Crystal; Symmetry; System; Method; Remark; Result
As dangling bond (backed by two Ga) with S in place of the As near the interface of Al2O3 on As-terminated GaAs(001); -; at a depth of 0.7 Å in GaAs, measured from interface 1 between its upper As-terminated (001) face and Al₂O₃; r²SCAN; "one site in one model; not checked against measurements"; passivation reaction energy (negative if exothermic) exchanging atoms with orthorhombic S8 and grey As (Fermi level at mid-gap of GaAs) -1.12 eV
single niobium atom substituted into the palladium lattice 2.3 Å beneath the (111) face; -; -; BEEF-vdW on rescaled rev-vdW-DF2 geometries; the same calculation in rev-vdW-DF2 missed its lab check on pure metals; "ΔE_sub (Nb from Nb(s), Pd to Pd(s)) -2.91 eV; segregation energy ΔE_seg referenced to a like site 4.5 Å beneath the surface (negative values favour this site) -0.24 eV"
CH₃CH(CH₃)OH on Mo(110) with 4.5 preadsorbed N(CH₃)₂ per nm²; -; surface cell area 1.12 nm²; optB88-vdW//rev-vdW-DF2; the same calculation in rev-vdW-DF2 missed its lab check on clean surfaces; E_ads (negative if bound) -0.46 eV
α-Al₂O₃; No. 167; substitutional calcium on the aluminum site next to a missing aluminum atom, charge -3, spin 1/2, about C1 symmetry, nucleus: O with 3 Al at 1.79 to 1.91 Å, 2.2 Å from the atom with the most spin; PBEsol on HSE06 geometries; -; "¹⁷O isotropic hyperfine coupling constant -46.3 MHz; anisotropic ¹⁷O hyperfine coupling constant b (A∥ = a + 2b) -41.7 MHz; nuclear quadrupole coupling constant of ¹⁷O 5.47 MHz; ∫(ρ↑ − ρ↓) dV over the atom's Voronoi cell 0.260 electrons"
beta-Si3N4; P63/m; Si on N's site next to Ti on Si's site, charge +3, spin 1, on the N site with 3 Si at a mean 1.74 Å, about Cs symmetry, nucleus: Si with 3 N at 1.70 to 1.75 Å, 2.71 Å from the atom with the most spin, mean of 2 alike; DD-PBE0 on HSE06 geometries; -; ∫(ρ↑ − ρ↓) dV over the atom's Voronoi cell 0.047 electrons
a-Ga-Zn-O (cation ratio Ga:Zn = 1:2); -; "Zn atom (bonded to 3 O; to 4 O without the defect; 3.94 Å from the defect) at an O vacancy (charge +2; the missing O was bonded to 3 Zn; nearest metals Zn at 2.1 Å, Zn at 2.7 Å, Zn at 2.7 Å, Ga at 3.2 Å and Zn at 3.3 Å)"; r²SCAN; "such values missed their lab check; a learned potential made the glass; includes a lasting rearrangement of the glass"; "⁶⁷Zn NMR quadrupolar coupling parameter C_Q 47.9 MHz; electric field gradient asymmetry parameter 0.60"
Si2H6 adsorbed on Si-terminated C54-TiSi2(111) precovered with 3.9 (Cp) per nm²; -; surface cell area 1.82 nm²; rev-vdW-DF2; the layer has a lower arrangement that the search missed; "Bader net charge Q_ads -0.01 e; adsorbate-induced work function change 0.05 eV; ω_max of the adsorbate (harmonic) 2181 1/cm"
a-SiO₂/a-InGaZnO₄ stack (model 2); -; "O atom (bonded to 2 Ga at 1.83 to 1.85 Å and 1 Zn at 2.11 Å; 2.6 Å from the defect's centre; 3.2 Å into the amorphous InGaZnO4 from the interface) at an O vacancy with 2 N in place of 2 O beside it (charge +6; 4.0 Å into the amorphous InGaZnO4 from the interface) in a stack"; r²SCAN ΔSCF on HSE06 geometries; "atoms' shifts narrowly missed their lab check; one small model of the interface; includes a wider rearrangement of the stack; an unsure alignment; atoms move off their sites; the defect has rebonded away from its first site"; EB(O 1s, with defect) − EB(O 1s, same atom without defect) 1.90 eV
RP-phase Sr₄Ti₃O₁₀ with 2 Zr_Ti per 2 f.u.; -; lowest-energy configuration in the search, zero-stress geometry, symmetry P21/c; r²SCAN+rVV10; "not checked against measurements; the Ruddlesden-Popper cell can't hold tilts that may lower it"; largest deviation of O from its ideal lattice site 0.56 angstrom
ordered Hf₀.₅Zr₀.₅O₂; No. 4; substitutional selenium on the oxygen site, chemically ordered alloy, host site 2a with 2 Zr/1 Hf/1 O coordination, d_avg = 2.21 Å; r²SCAN with HSE06 band edges; such peaks were too low in GaN; Eem (radiative e⁻ capture, initial charge +2) 1.18 eV
monoclinic HfO2; P21/c; Lu on Hf's site next to a vacancy of O, charge 0, spin 1/2, on the O site with 3 Hf at a mean 2.08 Å, about C1 symmetry, nucleus: O with 3 Hf at 2.05 to 2.11 Å, 2.11 Å from the atom with the most spin; r²SCAN on HSE06 geometries; -; ∫(ρ↑ − ρ↓) dV over the atom's Voronoi cell 0.049 electrons
bare Ag(111); -; ordered monolayer of the phosphonic acid C4H11O3P (R-PO(OH)2 → RPO3* + H2, R = butyl), 3.97 molecules per nm², 2 per cell; optB88-vdW on rev-vdW-DF2 geometries; "this kind of calculation missed its lab check; such changes were mostly too negative; noisy by about 0.05 eV"; overlayer-induced change in work function ΔW 0.57 eV
Al-site Ti in the Σ5 (210)/[001] symmetric tilt GB of RuAl with the CsCl structure; -; number of solute atoms per unit GB area = 0.84 nm⁻²; GGA-PBEsol; "not checked against measurements; the solute's site lies off the boundary plane"; minimum E_seg with respect to an equivalent bulk RuAl site (negative if bound) -0.01 eV
HfO₂/SiO₂/strained-Si₀.₇₅Ge₀.₂₅(001) stack (Si in-plane lattice parameter); -; "O vacancy with added 2 F (charge 0; 0.2 Å into the Si0.75Ge0.25 from the Si0.75Ge0.25/SiO2 interface at the channel's upper face; nearest its centre are Si at 1.0 Å, F at 1.4 Å and O at 1.7 Å) in a stack"; PBEsol on HSE06 geometries; "atoms' shifts narrowly missed their lab check; one small model of the interface; the alloy is an ordered stand-in"; change in initial-state Si 2p binding energy caused by the defect at one atom 5.3 Å from its centre 0.01 eV
surface reaction Ta(CH₃)₃Cl₂* → Ta(CH₃)₃Cl* + Cl* on aluminum-terminated Al₃Ta(110) precovered with 7.2 CH₃/nm²; -; surface cell area 1.4 nm²; r²SCAN+rVV10//rev-vdW-DF2; "the same calculation in rev-vdW-DF2 missed its lab check on clean surfaces' barriers; the layer has a lower arrangement that the search missed; only an estimate, as no saddle converged"; "intrinsic activation energy of the surface step, from the adsorbed reactant 1.60 eV; ETS relative to the gas-phase reactant 1.14 eV"
Si(111) covered with hydrogen except at the reacting site; -; band of the Si-H stretch of SiH bonded to three Si (2 modes per cell) beside the reacting site before the step B2H6(g) → BH3* + BH3(g) (at two neighbouring top atoms (bare Si and bare Si)), cell area 1.2 nm²; GGA-PBEsol; -; mean length of the bonds involved in the stretch 1.508 angstrom